Computed values

At the PET-OMat-S (machine-learned potential) level, TaMnNi2 (space group P4/mmm) shows a cell volume per atom of 13 Å3/atom.

According to r2SCAN meta-GGA, ZnCdVN<sub>3</sub> (space group Cm, #8) has a direction-averaged hole mass m<sub>h</sub> (harmonic mean) of 1.188 m0 and a median energy of optical transitions of 4.681 eV.

According to r2SCAN meta-GGA, MoCo<sub>5</sub> (space group Cmmm, #65) ((100) biaxial strain, ε<sub>∥</sub> = +3%, ε<sub>⊥</sub> = 0) has an electronic density of states near the Fermi level (within about 0.2 eV) of 0.907 states/eV per atom, a spin polarization near the Fermi level of -4.61 %, a highest spin magnetic moment among all atomic sites of 1.782 μB and an avg. in-plane stress (+ = tension) of 8.774 GPa.

According to HSE06 hybrid DFT, K<sub>2</sub>PdZn<sub>2</sub>Cl<sub>8</sub> (space group C2/m, #12) has a CBM effective mass of 2.53 m0.

At the r2SCAN meta-GGA level, LiScPdGe (space group P-43m) (-1% biaxial strain in the (111) plane) (remark: doubtful: the cells may differ in a second way, such as a distortion that only some of them made, so their differences needn't come from the stated change) shows a distance from germanium to the closest atom in its first coordination shell of 2.462 Å and a distance from Ge to its farthest first-shell neighbor of 2.910 Å.

At the DFT (PBEsol) level, BaLa<sub>2</sub>O<sub>4</sub> (space group Cmcm, #63) (under uniaxial strain of +0.75% in the [100] direction) (remark: doubtful) shows a direction-averaged hole mass m<sub>h</sub> (harmonic mean) of 1.723 m0.

According to PET-OMat-S (machine-learned potential), CrNbO3 (space group R-3c) (remark: without LO-TO splitting) has a highest optical phonon frequency at Γ of 637 cm^-1.

At the HISS level, V<sub>3</sub>C<sub>2</sub> (space group Cmcm, #63) shows a lowest zone-center optical phonon frequency (negative if imaginary) of 182.9 cm^-1.

According to PBEsol+SOC, MnSn<sub>4</sub> (space group Fmmm, #69) has a theoretical E<sub>g</sub> of 0.0 eV.

At the HSE06+D3 level, C<sub>10</sub>H<sub>9</sub>BrClNO<sub>2</sub> (space group P2<sub>1</sub>, #4) shows a theoretical E<sub>g</sub> (direct) of 5.028 eV.

At the r2SCAN meta-GGA level, ScIrCoGe (space group F-43m, #216) shows a Debye temperature (elastic) of 336.7 K.

According to HSE06 hybrid DFT, Ti<sub>2</sub>GaN MAX phase (uniaxial strain ∥ [0001]: +2.25%, transverse dimensions constant) has an electronic density of states near the Fermi level (within about 0.2 eV) of 0.304 states/eV per atom, an E(ε) − E(0) of 5.775 meV per atom and a uniaxial stress (tension positive) of 6.606 GPa.

At the r2SCAN+D3(BJ) level, F (space group I-43m) shows a CBM effective mass of 1.77 m0.

According to WC, Ca3MgZn3 (space group Imm2) has a cell volume per atom of 24 Å3/atom.

According to DFT-LDA, a sheet of ScSb3Se4Te2 (+3% uniaxial strain in its plane, at right angles to a shortest lattice vector) has a theoretical E<sub>g</sub> (direct) of 1.176 eV.

According to DFT (PBEsol), Ni7Sb (space group Fm-3m) has a net spin moment of 0.2 μB per atom.

According to DFT-LDA, spinel CdIn<sub>2</sub>O<sub>4</sub> has a theoretical E<sub>g</sub> of 0.9 eV.

According to r2SCAN+D3(BJ), CdBiO<sub>2</sub>F (space group P2<sub>1</sub>/m, #11) has a direction-averaged hole mass m<sub>h</sub> (harmonic mean) of 1.518 m0.

According to HSE06 hybrid DFT, Cd3MnTe4 (space group R3m) has a formation enthalpy of -0.6 eV per atom.

At the r2SCAN meta-GGA level, AgHBr<sub>2</sub> (space group I4/mcm, #140) (remark: doubtful) shows a direction-averaged hole mass m<sub>h</sub> (harmonic mean) of 1.448 m0.

According to SG4, Zr2WRu3Si3 (space group Amm2) (+3% biaxial strain in the (001) plane) has a cell volume per atom of 15 Å3/atom.

At the DFT (PBEsol) level, NdSiO (space group C2/m) (remark: not the ground state) shows a theoretical E<sub>g</sub> of 0.0 eV.

According to PET-OMat-S (machine-learned potential), FePt4Mn4 (space group I4/mmm) has a bulk modulus of 207 GPa.

At the HSE06 hybrid DFT level, ordered MnAl<sub>0.5</sub>In<sub>0.5</sub> (space group P4/mmm, #123) shows a bulk modulus of 65 GPa.

At the DFT (PBEsol) level, Rh<sub>5</sub>Cu (space group P-3m1, #164) shows a formation enthalpy of 0.0 eV per atom.

At the CHGNet 0.3.0 (machine-learned potential) level, Sr<sub>3</sub>TiAl<sub>2</sub>O<sub>9</sub> (space group P-3m1, #164) (under uniaxial strain of +3% in the [0001] direction) shows a cell volume per atom of 12 Å3/atom.

According to MACE-MPA-0 (machine-learned potential), BaPbNCl (space group Pmm2, #25) has a cell volume per atom of 29 Å3/atom.

According to SevenNet-l3i5 (machine-learned potential), TiMoNiGa5 (space group Pmm2) has a cell volume per atom of 15 Å3/atom.

According to SCAN, Ta<sub>2</sub>VO<sub>6</sub> (space group P4<sub>2</sub>/mnm, #136) (remark: not the ground state) has a net spin moment of 0.3 μB per atom.

According to DFT (PBEsol), ordered PtTe<sub>0.75</sub>Se<sub>1.25</sub> (space group Pm, #6) has a cell volume per atom of 22 Å3/atom.

According to PET-OMat-S (machine-learned potential), Mg<sub>4</sub>Ta<sub>2</sub>Pd<sub>3</sub>Ir<sub>3</sub> (space group P4/mmm, #123) (remark: without LO-TO splitting) has a highest optical phonon frequency at Γ of 321 cm^-1.

At the HSE06 hybrid DFT level, TaCr<sub>2</sub>AlC<sub>2</sub> (space group P6<sub>3</sub>/mmc, #194) shows a bulk modulus of 162 GPa.